DFT results

According to PET-MAD-S 1.6+D3(BJ) (machine-learned potential), Zn4HgS5 (I-4m2) has a lowest optical phonon frequency at Γ (imaginary shown as negative) of 21.25 1/cm.